formula & space group & system & method & remark & result \\
\hline
NaCdPO4 & I-4 & +3% biaxial strain in the (100) plane, other dimensions held & r2SCAN+D3(BJ) & - & relative permittivity ε$_r$ (electronic contribution, averaged over directions) 2.417; direction-averaged n(0) 1.555 \\
ZrP2O6F2 & P-3m1 & - & AK13 & - & relative permittivity ε$_r$ (electronic contribution, averaged over directions) 2.610; direction-averaged n(0) 1.615; double refraction (n$_e$ − n$_o$) -0.156 \\
Sr$_2$TiSnO$_6$ & #87 & - & DFT-PBEsol & - & relative permittivity ε$_r$ (electronic contribution, averaged over directions) 4.991; direction-averaged n(0) 2.234 \\
HfTiSi$_2$S$_8$ & #119 & - & r2SCAN+D3(BJ)-ATM & doubtful & relative permittivity ε$_r$ (electronic contribution, averaged over directions) 9.599; direction-averaged n(0) 3.098 \\
Ca$_3$PbS$_4$ & #123 & at 6 GPa & DFT (r2SCAN) & doubtful: two programs disagree under PBEsol & relative permittivity ε$_r$ (electronic contribution, averaged over directions) 7.212; direction-averaged n(0) 2.685 \\
InGa$_3$P$_4$ & #25 & - & DFT (r2SCAN) & - & relative permittivity ε$_r$ (electronic contribution, averaged over directions) 9.519; direction-averaged n(0) 3.085 \\
Ag$_2$InCl$_3$ & #71 & - & DFT-PBEsol & - & relative permittivity ε$_r$ (electronic contribution, averaged over directions) 5.397; direction-averaged n(0) 2.323 \\
Cs$_2$K$_2$H$_3$Br & #47 & - & DFT (r2SCAN) & - & relative permittivity ε$_r$ (electronic contribution, averaged over directions) 2.610; direction-averaged n(0) 1.615 \\